- rhombohedral MnSnCl6 (R3), +2% biaxial strain in the (0001) plane: rev-vdW-DF2 (remark: doubtful) hole effective mass mh* harmonically averaged over directions 5.091 mₑ
- rhombohedral KNbO3 (R3m): LDA+U (remark: doubtful) hole effective mass mh* harmonically averaged over directions 1.630 mₑ
- monoclinic SbTaCl8 (P2): PBE+D3(BJ) hole effective mass mh* harmonically averaged over directions 1.838 mₑ
- monoclinic HfZr2TiO8 (Pm), +3.6% uniaxial strain along [100], other dimensions held: PBE+U hole effective mass mh* harmonically averaged over directions 2.946 mₑ
- wurtz-stannite Li2CdSnS4, +1.5% biaxial strain in the (010) plane: DFT-PBEsol hole effective mass mh* harmonically averaged over directions 0.652 mₑ
- β-Si3N4 (P63/m), +0.5% biaxial strain in the (10-10) plane: PBE+D3(BJ) hole effective mass mh* harmonically averaged over directions 0.989 mₑ
- YGaN2 (I41/amd): WC hole effective mass mh* harmonically averaged over directions 0.513 mₑ
- InBAlN3 (Cm): DFT-PBE (remark: doubtful) hole effective mass mh* harmonically averaged over directions 1.212 mₑ